Computed values

WC gives CuBiNF (space group P3m1) an enthalpy of formation of -0.25 eV per atom.
r2SCAN predicts that ordered Fe2In0.5Al0.5B2 (space group Cmmm) (remark: not the ground state) has an enthalpy of formation of -0.14 eV per atom.
MACE-MPA-0 (machine-learned potential) gives ordered Ni2Ge0.5Si0.5 (space group P-6m2) an enthalpy of formation of -0.38 eV per atom.
AM05 gives a two-dimensional (2D) nanosheet of InSbSe3 (remark: doubtful: it includes the strain energy of another functional's geometry) an enthalpy of formation of -0.40 eV per atom.
PBE predicts that Mo3Mn3IrPd (space group Pm) has an enthalpy of formation of 0.04 eV per atom.
SevenNet-l3i5 (machine-learned potential) predicts that ordered Ba0.5Ca0.5HfO3 (space group P4/mmm) has an enthalpy of formation of -3.31 eV per atom.
PBEsol+D3 gives ordered Ga0.5Al0.5Sb0.5As0.5 (space group R3m) an enthalpy of formation of -0.23 eV per atom.
LDA predicts that WPtS4 (space group C2/m) (remark: doubtful: it includes the strain energy of another functional's geometry) has an enthalpy of formation of -0.56 eV per atom.
PBEsol gives PtCu2Al (space group C2/m) (remark: doubtful: it includes the strain energy of another functional's geometry) an enthalpy of formation of -0.41 eV per atom.
BLYP gives NbAlN (space group P4/nmm) (remark: doubtful: it includes the strain energy of another functional's geometry) an enthalpy of formation of -0.64 eV per atom.
r2SCAN predicts that Ti4AlC2Bi (space group P-6m2) (remark: doubtful: it includes the strain energy of another functional's geometry) has an enthalpy of formation of -0.68 eV per atom.
rSCAN predicts that ordered SnZr0.5Ti0.5O3 (space group P4/mmm) (remark: doubtful: it includes the strain energy of another functional's geometry) has an enthalpy of formation of -2.45 eV per atom.
PBE predicts that CdBeSeTe (space group P3m1) has an enthalpy of formation of -0.48 eV per atom.
r2SCAN predicts that TiNiSi4 (space group R-3m) (remark: doubtful: it includes the strain energy of another functional's geometry) has an enthalpy of formation of -0.34 eV per atom.
LDA gives PdTl2Si2 (space group P-3m1) an enthalpy of formation of 0.15 eV per atom.
PBE gives Li2AuBi (space group F-43m) an enthalpy of formation of -0.45 eV per atom.